First-principles data

At the DFT (r2SCAN) level, the (021) face of SnYI₅ (C2/m) shows a surface energy γ of 0.06 J m-2. At the DFT (r2SCAN) level, Al₃FeZrSc (R3m) shows a ΔE_f of -0.47 eV per atom. At the DFT (r2SCAN) level, Al₃CuSc₂ (R3̄m) shows a rigidity modulus of 72 GPa and a Young's modulus of elasticity of 175 GPa. At the DFT (r2SCAN) level, YZn3 (Pnma) shows a magnetic moment per atom of 0.00 μB per atom. At the DFT (r2SCAN) level, the neutral V_Ir defect in Ir₂Si₃S₃ (R3̄) shows a net magnetic moment of the vacancy supercell relative to the pristine supercell of 1 Bohr magnetons. At the DFT (r2SCAN) level, the (210) face of B2 AlRu (slab: large) shows an adsorption energy E_ads of F at the r2SCAN level of -1.66 eV. At the DFT (r2SCAN) level, the (103) face of Bi₆Rh₂Ni (Pnnm) (spin polarisation off) shows a surface energy γ of 0.64 J m-2. At the DFT (r2SCAN) level, PbPdTi₂ (P4/nmm) (remark: the magnetic order is undecided) shows a maximum atomic magnetic moment μ_max of 0.95 Bohr magnetons, a μ_0M of 0.00 T, a magnitude of the spin polarisation P at the Fermi energy of 0.00 % and a ferromagnetic stabilization energy relative to the lowest competing magnetic order of -3.7 meV per magnetic atom.